With PBEsol, we obtain for the band of the O-H stretch of weakly hydrogen-bonded OH bonded to Si and Zn (one mode per cell) at the reacting site after the step Zn-O-H* + Hf(NMe2)4 → Zn-O-Hf(NMe2)3* + HNMe2 (earlier: ZnMe2 binds at O-H and loses Me as CH4, then H2O replaces the grafted group's Me with OH, releasing CH4) on α-cristobalite SiO₂(101) surface with 4.9 single silanol groups per nm² (simulation cell of 1.6 nm²) (remark: not checked against measurements; the product may have lower forms) an IR intensity per cell from the dynamic dipole normal to the surface of 4.3 km/mol.